harmonic transition-state theory on r²SCAN+rVV10//rev-vdW-DF2 predicts that the process Ti(NH)Cl(a) → Ti(HCl)N(a) at the N/Ti-terminated TiN(100) surface (remark: the same calculation in rev-vdW-DF2 missed its lab check on barriers; probably too high; no saddle, and the path may rise further; a reactant or product has no intact minimum) has a log10 of the forward rate coefficient in s⁻¹ at 200 °C of -19.3, a log10 of the forward rate coefficient in s⁻¹ at 300 °C of -13.4 and a log10 of the forward rate coefficient in s⁻¹ at 400 °C of -9.3.
r2SCAN gives a Ga atom (bonded to 6 O; to 5 O without the defect; 3.72 Å from the defect) at an O vacancy holding one H (charge +1; as H on metal; the missing O was bonded to 1 In and 2 Ga; nearest metals Ga at 1.7 Å, In at 2.0 Å, Ga at 2.8 Å, Ga at 2.9 Å and Ga at 3.3 Å) in a-In–Ga–Zn–O with cation ratio In:Ga:Zn = 2:3:1 (remark: not checked against measurements; a learned potential made the glass; without the cell's charged background, about 0.2 eV higher per unit of positive charge; with the core hole its sign may differ) an initial-state Ga 1s core-level shift (CLS) from the mean Ga binding energy in the defect-free film of -0.32 eV and an initial-state ΔBE(Ga 1s) vs. the same atom without the defect of -0.44 eV.
CCSD(T)//PBE0-D3(BJ) predicts that the gas-phase reaction CoI2 + H2 → CoHI + HI (remark: not checked against measurements; spin-orbit coupling is treated only roughly) has a ΔrH(298 K) of 165.5 kJ mol⁻¹.
rev-vdW-DF2 predicts that the (110) facet of CoSi₂, Co/Si-terminated, with adsorbed Co atoms (simulation cell of 1.21 nm² in the surface plane) has a work function for an areal density of 23.9 adsorbates per nm² of 5.44 eV and an average QTAIM (Bader) charge per adsorbate at 23.9 nm⁻² of -0.13 e.
HSE06 predicts that Sn-for-Se substitution in suspended single-layer SnSe with puckered (phosphorene-like) structure (remark: such sites, shapes and spins missed their lab check) has a net magnetic moment from spin at q = +2 of 0.0 Bohr magnetons, a net magnetic moment from spin at q = +1 of 1 Bohr magnetons, a net magnetic moment from spin at q = 0 of 0.0 Bohr magnetons, a net magnetic moment from spin at q = -1 of 1 Bohr magnetons and a net magnetic moment from spin at q = -2 of 0.0 Bohr magnetons.
LAK on r²SCAN geometries gives a Zn atom (bonded to 4 O; 3.84 Å from the defect) at an O vacancy (charge +2; the missing O was bonded to 2 In and 2 Zn; nearest metals Zn at 2.0 Å, In at 2.4 Å, In at 2.4 Å, Zn at 3.0 Å and Ga at 3.4 Å) in a-In–Ga–Zn–O with cation ratio In:Ga:Zn = 1:1:2 (remark: such values missed their lab check; a learned potential made the glass; includes a lasting rearrangement of the glass) a ⁶⁷Zn quadrupole coupling C_Q (eQV_zz/h) of -10.4 MHz.
LAK on r²SCAN geometries predicts that a Zn atom (bonded to 4 O; 3.71 Å from the defect) at interstitial H (charge -1; as a hydroxyl; nearest metals Ga at 2.2 Å, Zn at 2.3 Å, Ga at 2.7 Å, Ga at 2.7 Å and In at 3.0 Å) in am-InGaZnO₄ (remark: such values missed their lab check; a learned potential made the glass; metals trap two of the electrons, and in HSE06 such forms are almost never as stable as charge +1) has a ⁶⁷Zn quadrupole coupling C_Q (eQV_zz/h) of -25.8 MHz.
ωB97M-V//ωB97X-D3(BJ) predicts that the gas-phase dissociative electron attachment e⁻ + W(C6H6)2 → W(C6H6)⁻ + C6H6 (remark: not checked against measurements; a ground state's spin is unsure) has a reaction threshold energy from thermochemistry at 0 K of 3.29 eV.
ωB97X-D3(BJ) gives gaseous LuO⁺ (singlet, cation of: lutetium monoxide) a charge on the Lu atom from Hirshfeld population analysis (HPA) of 1.51 e and a charge on the O atom from Hirshfeld population analysis (HPA) of -0.51 e.
r²SCAN on HSE06 geometries predicts that the As-N pair (As_Si–N_O) in low quartz (O₂Si) (charge +1, spin 1/2, about C1 symmetry, nucleus: O with 2 Si at 1.60 to 1.63 Å, 2.76 Å from the atom with the most spin) (remark: in a test radical the isotropic part was over 25% off the all-electron value) has a ¹⁷O A_iso of -0.91 MHz and an electron–nuclear dipolar coupling constant T for ¹⁷O (A∥ = A_iso + 2T) of -2.87 MHz.
B2GP-PLYP-D3(BJ)//ωB97X-D3(BJ) predicts that the gas-phase dissociative ionization e⁻ + BMe(NMe3) → B(NMe3)⁺ + CH3 + 2 e⁻ (remark: not checked against measurements) has a reaction threshold energy from thermochemistry at 0 K of 8.63 eV.
r²SCAN with semicore states predicts that a Zn atom (bonded to 4 O at 1.87 to 2.08 Å) in amorphous In-Zn-O with In:Zn = 1:5 (quenched structure 1, no defects) (remark: such values missed their lab check; a learned potential made the glass) has a ⁶⁷Zn quadrupole coupling C_Q (eQV_zz/h) of 26.5 MHz.
PBE0-D3(BJ)//ωB97X-D3(BJ) gives gaseous W(OH)4 (name: tetrahydroxotungsten) an electronic energy difference (triplet minus singlet) of 0.28 eV.
PBEsol gives the band of the in-plane vibration of H bonded to three Co (the lower in wavenumber of 2 such; one mode per cell) at the reacting site after the step EtSH → SEt* + H* (EtSH dissociates at a bond to H) on uncovered (0001) face of cobalt (lateral cell size 0.8 nm²) (remark: such values missed their lab check in r2SCAN+rVV10; the product may have lower forms) a vibrational frequency in the harmonic approximation of 918 cm-1.
HSE06 on r²SCAN geometries gives an O atom (bonded to 4 In at 2.17 to 2.48 Å) in amorphous In-Zn oxide (In:Zn = 5:1) (defect-free, quenched sample 1) (remark: such values missed their lab check; a learned potential made the glass) a C_Q(¹⁷O) of -2.13 MHz.
PBEsol predicts that Sc lattice sites left vacant at random in Al₂Sc (space group Fd3̄m) (5.9 defects per 100 lattice sites, i.e. 18% of the Sc sublattice) has a g(EF), electronic density of states per atom at the Fermi level of 0.57 states/(eV atom).
scalar-relativistic PBE0 predicts that the B + Xe system (two neutral atoms in free space) (lowest-lying state found, measured from the free-atom dissociation limit) (remark: not checked against measurements) has an E_int at R = 2.8 Å of 0.018 eV and an E_int at R = 3 Å of -0.019 eV.
r²SCAN+rVV10 predicts that a shorted metal-ferroelectric-metal structure of Pca2_1 HfO₂(001) with Ru(0001) as top and bottom electrodes (8 cation planes thick, hcp Ru strained to fit the film, abrupt single-domain model, polarization counted from cubic fluorite, planes counted from the interface that the polarization points away from) (remark: not checked against measurements; the electrode is strained by up to 6.4%) has a cation–anion polar displacement along the film normal in cation plane 2 of 0.29 Å, a cation–anion polar displacement along the film normal in cation plane 3 of 0.30 Å, a cation–anion polar displacement along the film normal in cation plane 4 of 0.31 Å, a cation–anion polar displacement along the film normal in cation plane 5 of 0.31 Å, a cation–anion polar displacement along the film normal in cation plane 6 of 0.31 Å and a cation–anion polar displacement along the film normal in cation plane 7 of 0.33 Å.
r2SCAN gives GaAs (F-43m) with Zn replacing 3.7% of the Ga atoms (8.1×10²⁰ cm⁻³) (neutral dopants on a regular lattice, r2SCAN cell of the dopant-free crystal, SOC off) (remark: not checked against measurements) a cell volume times rms matrix element of the dopant potential between valence states separated by 0.64 Å⁻¹ and lying 0.34 eV from the band edge of 34 eV Å³.
optB88-vdW//rev-vdW-DF2 predicts that O₂ on Al-terminated γ-TiAl(110) (remark: the same calculation in rev-vdW-DF2 missed its lab check on binding energies; a stray imaginary mode, so a lower structure may lie near; some starts fell apart, so it may be short-lived) has an adsorption free energy in the harmonic approximation at 200 °C and 10 Pa of -1.05 eV, an adsorption free energy in the harmonic approximation at 300 °C and 10 Pa of -0.82 eV and an adsorption free energy in the harmonic approximation at 400 °C and 10 Pa of -0.60 eV.
HSE06+rVV10 on r²SCAN+rVV10 geometries predicts that single Sr atom on freestanding pristine monolayer 1T-HfSe₂ (remark: not checked against measurements; may not be converged) has a penetration barrier through the sheet from the landing site of 5.35 eV.
RPBE on rescaled r²SCAN geometries gives the bound vacancy–oxygen pair in Ag (space group Fm3̄m) (O coordinated by 4 Ag, vacancy formation energy included, O from H₂O releasing H₂) (remark: not checked against measurements) an energy of solution ΔE_sol (ZPE not included) of 3.15 eV and a solution energy E_sol with r²SCAN ZPE of 2.90 eV.
CCSD(T)//ωB97X-D3(BJ) predicts that the gas-phase dissociation AgCl → Ag + Cl (remark: not checked against measurements) has a BDE at 0 K of 3.13 eV.
LAK on r²SCAN geometries gives the 12 Zn atoms in a-In–Ga–Zn–O with cation ratio In:Ga:Zn = 1:4:1 (quenched structure 1, no defects) (remark: such values missed their lab check; a learned potential made the glass) an absolute zinc-67 quadrupolar coupling C_Q averaged over all zinc atoms of 23.4 MHz, a mean absolute ⁶⁷Zn C_Q of the 9 ZnO4 sites of 26.1 MHz and a mean absolute ⁶⁷Zn C_Q of the 3 ZnO5 sites of 15.3 MHz.